formula  space group  case  functional  remark  result
Co2AuCu3Sn6  P312, no. 149  Fe_Co center (next to 2 Cu and 6 Sn), 1 in 6  DFT-r2SCAN  doubtful  density of states N(E) averaged over approximately E_F ± 0.4 eV 0.436 states/eV per atom; near-E_F spin polarization 4.00 %; total spin moment per cell 1.437 μ_B; maximum local spin moment 2.299 μ_B
Hf4TiCN4  I4/m  O substituting for N, 1 in 16  DFT-PBEsol  -  density of states N(E) averaged over approximately E_F ± 0.4 eV 0.315 states/eV per atom
Co2InSn2Pb  Cmmm  -  DFT-HSE06  -  density of states N(E) averaged over approximately E_F ± 0.4 eV 0.392 states/eV per atom
TiSnSe4  P-1, no. 2  Hf_Sn center, 1 in 4  TM  doubtful: the cells may differ in a second way, such as a distortion that only some of them made, so their differences needn't come from the stated change  density of states N(E) averaged over approximately E_F ± 0.4 eV 0.272 states/eV per atom
LaScZn4  F-43m, no. 216  Zr_Sc center, 1 in 4  DFT-PBEsol  -  density of states N(E) averaged over approximately E_F ± 0.4 eV 0.724 states/eV per atom
La2Pt3SnSi4  C222, no. 21  Pb_Si center (site 2 of 3), 1 in 12  DFT-r2SCAN  -  density of states N(E) averaged over approximately E_F ± 0.4 eV 0.315 states/eV per atom
RuZnSn4  I4/mcm, no. 140  -  DFT-PBEsol  doubtful: the k-mesh, or the interpolation on it, may be too coarse  density of states N(E) averaged over approximately E_F ± 0.4 eV 0.300 states/eV per atom
Ti5V3C4  Cm  neutral C vacancy (site 3 of 4), 36-atom cell  MS-B86bl  -  density of states N(E) averaged over approximately E_F ± 0.4 eV 0.760 states/eV per atom